When an interstitial Hf atom (Hfᵢ) in Si-I (charge +2, spin 1, about C3v symmetry, nucleus: Si with 4 Si at 2.34 to 2.45 Å and 1 Hf at 2.85 Å, 2.85 Å from the atom with the most spin, mean of 3 alike) is calculated with PBEsol on HSE06 geometries (remark: the ground state is unsure; the isotropic part lacks core polarization), the ²⁹Si a_iso is -3.11 MHz and the ²⁹Si anisotropic hyperfine parameter b (with A∥ = a + 2b) is -5.04 MHz.